According to rev-vdW-DF2, the band of the O-H stretch of hydrogen-bonded OH bonded to Si (the lower in wavenumber of 2 such; one mode per cell) at the reacting site before the step O-H* + O-SiCl3* → (O)2SiCl2* + HCl (earlier: SiCl4 binds at O-H and loses Cl as HCl) on amorphous SiO₂ surface carrying 4.1 × 10¹⁴ OH/cm² (1.5 nm² cell) (remark: one small patch, and a learned potential made the glass) has an average length of the bonds undergoing the stretching vibration of 0.989 Å. According to r2SCAN+rVV10, the band of the Si-H stretch of SiH bonded to Ge and two Si (one mode per cell) at the reacting site before the step SiH2Cl2(g) → SiHCl2* + H* (at two bonded surface atoms (bare Ge and bare Ge)) on Si(110) covered with hydrogen except at the reacting site (1.3 nm² cell) has an average length of the bonds undergoing the stretching vibration of 1.497 Å and a Cartesian spring constant between the bonded atoms along the internuclear axis of 15.6 eV/Å². At the rev-vdW-DF2 level, the band of the Si-N stretch of NH2 bonded to Si (mixed with the motion of the slab's own bonds; one mode per cell) at the reacting site after the step N-H* + SiMe2(NMe2)2 → N-SiMe(NMe2)2* + CH4 on (0001)-oriented β-Si₃N₄ with 6.0 NH₂ and 6.0 NH surface species per nm² (1.5 nm² cell) (remark: the product may have lower forms) shows an average length of the bonds undergoing the stretching vibration of 1.736 Å. At the r2SCAN+rVV10 level, the band of the O-H stretch of weakly hydrogen-bonded OH bonded to two Al (mixed with the O-H stretch of hydrogen-bonded OH bonded to two Al; one mode per cell) at the reacting site after the step O-H* + SiMe3Cl → O-SiMe3* + HCl on hydroxylated α-Al₂O₃(0001) with a bridging OH density of 15.3 nm⁻² (1.4 nm² cell) (remark: the product may have lower forms) shows an average length of the bonds undergoing the stretching vibration of 0.958 Å, a Cartesian spring constant between the bonded atoms along the internuclear axis of 50.3 eV/Å², a portion of the band attributable to the stated motion of 78 % and a HB length (H...C) of 2.30 Å. According to PBEsol, the band of the O-H stretch of weakly hydrogen-bonded OH bonded to Al (the higher in wavenumber of 2 such; one mode per cell) on AlN(0001) with OH and H₂O coadsorbed in a 3:1 ratio and occupying all top-layer Al sites (1.0 nm² cell) (remark: the slab has an unscreened polarization field) has an average length of the bonds undergoing the stretching vibration of 0.973 Å. At the PBEsol level, the band of the antisymmetric Hf-O stretch of O bonded to three Hf (mixed with the skeletal bend at Hf bonded to Cl and six O; one mode per cell) at the reacting site before the step O-HfCl3* + H2O → O-HfCl2(OH)* + HCl (earlier: HfCl4 binds at O-H and loses Cl as HCl) on hydroxylated (1̄11)-oriented monoclinic HfO₂ surface with 2.3 × 10¹⁴ terminal and 2.3 × 10¹⁴ bridging OH per cm² (1.3 nm² cell) shows an average length of the bonds undergoing the stretching vibration of 2.021 Å.